When the reaction Ru(C2H5)Cp(CO)* → RuCp(CO)* + C2H5* on Ru(10-15) is calculated with rev-vdW-DF2 (remark: the barrier may be far too high, as the path may not begin at the reactant's lowest pose), the Ru-C distance in the transition state (breaking bond) is 2.47 Å, the magnitude of the transition state's imaginary frequency (rigid slab) is 280 cm-1, the net Bader charge on the adsorbate in the transition state is -0.75 e and the zero-point correction to the forward barrier is -0.04 eV.